DFT results

compound, symmetry, method, remark, mixing enthalpy with respect to R3m ZnO and R3m MgO [meV/atom]
Mg3Zn5O8, No. 6, r²SCAN, doubtful: it includes the strain energy of another functional's geometry, -6.703